bond scission of adsorbed CH$_{3}$C(O)$_{2}$CHC(CH)O that gives CH$_{3}$C(O)$_{2}$CHC(C)O* and H* on rhodium (100) by harmonic transition-state theory on rev-vdW-DF2 (remark: this method missed its lab check on barriers) -> log10 of the forward rate constant in s⁻¹ at 200 °C 7.2, log10 of the forward rate constant in s⁻¹ at 300 °C 8.3, log10 of the forward rate constant in s⁻¹ at 400 °C 9.1, log10 of the reverse rate coefficient in s⁻¹ per surface site at 300 °C, for unit coverages of the reacting species 6.1
the reaction MoH2Cp2* + O* → MoH2(Cp)* + cyclo[CH(O)CHCHCHCH]* on Mo(111) by harmonic transition-state theory on RPBE//rev-vdW-DF2 (remark: an adsorbate's ring lies on the surface, and has nearly left its metal; the barrier may be far too high, as the path may not begin at the reactant's lowest pose; DFT didn't follow the whole path) -> log10(k$_{f}$/s⁻¹) at 200 °C, per site at unit coverages -8.3, log10(k$_{f}$/s⁻¹) at 300 °C, per site at unit coverages -4.6, log10(k$_{f}$/s⁻¹) at 400 °C, per site at unit coverages -1.9
splitting of adsorbed cyclo[CH(SiI$_{2}$)CHCHCHCH] into adsorbed Cp and adsorbed SiI$_{2}$ on the Co/Si-terminated (110) facet of CoSi$_{2}$ by harmonic transition-state theory on optB88-vdW//rev-vdW-DF2 (remark: the same calculation in rev-vdW-DF2 missed its lab check on barriers; further bonds break past the saddle) -> log10 of the forward rate constant in s⁻¹ at 200 °C 5.2, log10 of the forward rate constant in s⁻¹ at 300 °C 6.6, log10 of the forward rate constant in s⁻¹ at 400 °C 7.5
Cl loss from MoOCl$_{4}$* to give MoOCl$_{3}$* and Cl* on the Si-terminated (112) facet of tetragonal-phase MoSi$_{2}$ already carrying 5.6 I adatoms per nm², slab area 1.24 × 10⁻¹⁴ cm² per cell by harmonic transition-state theory on rev-vdW-DF2 (remark: this method missed its lab check on clean surfaces' barriers; the surface itself rearranges; the layer rearranges into a higher form than its reference, and a lower one may exist; the search may have missed a lower arrangement of the layer; may be too fast, as any rise to the separated fragments isn't counted) -> log10 of the forward rate constant in s⁻¹ at 200 °C 9.9, log10 of the forward rate constant in s⁻¹ at 300 °C 10.4, log10 of the forward rate constant in s⁻¹ at 400 °C 10.8
the reaction Ru(CH2CHCHCH2)(PhEt)* → Ru(CH2CHCHCH)(PhEt)* + H* on Ru(0001) precovered with 7.5 O per nm², 1.59 nm² cell, PhEt: ethylbenzene by harmonic transition-state theory on optB88-vdW//rev-vdW-DF2 (remark: the same calculation in rev-vdW-DF2 missed its lab check on clean surfaces' barriers; an adsorbate's ring lies on the surface, and has nearly left its metal; an adsorbed state may be short-lived; the barrier may be far too high, as the path may not begin at the reactant's lowest pose; may be too fast, as any rise to the separated fragments isn't counted) -> log10 of the forward rate constant in s⁻¹ at 200 °C 4.5, log10 of the forward rate constant in s⁻¹ at 300 °C 5.9, log10 of the forward rate constant in s⁻¹ at 400 °C 7.0
*SiF$_{2}$N(CH$_{3}$)$_{2}$ → *SiFN(CH$_{3}$)$_{2}$ + *F on Mo$_{5}$Si$_{3}$(110) (Si-terminated) by harmonic transition-state theory on optB88-vdW//rev-vdW-DF2 (remark: the same calculation in rev-vdW-DF2 missed its lab check on barriers) -> log10 of the forward rate constant in s⁻¹ at 200 °C 5.2, log10 of the forward rate constant in s⁻¹ at 300 °C 6.8, log10 of the forward rate constant in s⁻¹ at 400 °C 7.9, log10 of the reverse rate coefficient in s⁻¹ per surface site at 300 °C, for unit coverages of the reacting species 9.0
AlH$_{3}$Cl* → AlH$_{3}$* + Cl* on Al/Ru-terminated RuAl(110) by harmonic transition-state theory on r2SCAN+rVV10//rev-vdW-DF2 (remark: the same calculation in rev-vdW-DF2 missed its lab check on barriers; the saddle is mainly another motion than the bond's breaking; the slab's lower magnetic state isn't used) -> log10 of the forward rate constant in s⁻¹ at 200 °C 9.1, log10 of the forward rate constant in s⁻¹ at 300 °C 9.7, log10 of the forward rate constant in s⁻¹ at 400 °C 10.2, log10 of the reverse rate coefficient in s⁻¹ per surface site at 300 °C, for unit coverages of the reacting species 7.2
Ni(PF$_{3}$)$_{4}$* → Ni(PF$_{3}$)$_{3}$* + PF$_{3}$* over NiAl(110) terminated by Al and Ni, CH$_{3}$ precoverage 7.3 nm⁻², slab area 1.64 × 10⁻¹⁴ cm² per cell by harmonic transition-state theory on r2SCAN+rVV10//rev-vdW-DF2 (remark: the same calculation in rev-vdW-DF2 missed its lab check on clean surfaces' barriers; may be too fast, as any rise to the separated fragments isn't counted) -> log10 of the forward rate constant in s⁻¹ at 200 °C -1.8, log10 of the forward rate constant in s⁻¹ at 300 °C 1.0, log10 of the forward rate constant in s⁻¹ at 400 °C 2.9, log10 of the unblocked reaction probability per gas-surface encounter at 300 °C (no blocking by the layer) -10.6
reaction Ir(EtCp)(cod)* → Ir(cyclo[C(CHCH3)CHCHCHCH])(cod)* + H* on Ir(111) precovered with 5.6 CO per nm², 1.61 nm² cell, cod: 1,5-cyclooctadiene by harmonic transition-state theory on rev-vdW-DF2 (remark: this method missed its lab check on clean surfaces' barriers; the barrier may be too high, as the path starts above the reactants' lowest state; only an estimate, as no saddle converged; may be too fast, as any rise to the separated fragments isn't counted) -> log10 of the forward rate constant in s⁻¹ at 200 °C 2.9, log10 of the forward rate constant in s⁻¹ at 300 °C 4.7, log10 of the forward rate constant in s⁻¹ at 400 °C 5.9
HCN* → CN* + H* on Al/Cu-terminated θ-CuAl$_{2}$(101) by harmonic transition-state theory on RPBE//rev-vdW-DF2 (remark: a much lower path may exist) -> log10 of the forward rate constant in s⁻¹ at 200 °C 4.3, log10 of the forward rate constant in s⁻¹ at 300 °C 6.1, log10 of the forward rate constant in s⁻¹ at 400 °C 7.4, log10 of the reverse rate coefficient in s⁻¹ per surface site at 300 °C, for unit coverages of the reacting species 4.9, log10 of the reaction probability per gas-surface collision at 300 °C -5.8
the reaction Zn(C2H5)(dmap)* → Zn(C2H5)* + dmap* on Ni(111), dmap: 1-dimethylamino-2-propoxide by harmonic transition-state theory on RPBE//rev-vdW-DF2 -> log10 of the forward rate constant in s⁻¹ at 200 °C 12.3, log10 of the forward rate constant in s⁻¹ at 300 °C 12.4, log10 of the forward rate constant in s⁻¹ at 400 °C 12.5, log10 of the reverse rate coefficient in s⁻¹ per surface site at 300 °C, for unit coverages of the reacting species 8.7, log10 of the reaction probability per gas-surface collision at 300 °C -4.3
the reaction Si2H6* → SiH3SiH2* + H* on Si-terminated tetragonal WSi2(112) precovered with 6.4 Br per nm², 1.24 nm² cell by harmonic transition-state theory on optB88-vdW//rev-vdW-DF2 (remark: the same calculation in rev-vdW-DF2 missed its lab check on clean surfaces' barriers; the surface itself rearranges; the layer has a lower arrangement that the search missed; the saddle has no imaginary mode on a rigid slab; the saddle is mainly another motion than the bond's breaking) -> log10 of the forward rate constant in s⁻¹ at 200 °C -0.6, log10 of the forward rate constant in s⁻¹ at 300 °C 1.5, log10 of the forward rate constant in s⁻¹ at 400 °C 2.9
the reaction SiCl4* → SiCl3* + Cl* on Ru/Si-terminated CsCl-type RuSi(110) precovered with 3.1 PF3 per nm², 0.97 nm² cell by harmonic transition-state theory on RPBE//rev-vdW-DF2 (remark: DFT didn't follow the whole path; may be too fast, as any rise to the separated fragments isn't counted; the reactant is unbound in this method, so this means little) -> log10 of the forward rate constant in s⁻¹ at 200 °C -10.1, log10 of the forward rate constant in s⁻¹ at 300 °C -6.2, log10 of the forward rate constant in s⁻¹ at 400 °C -3.5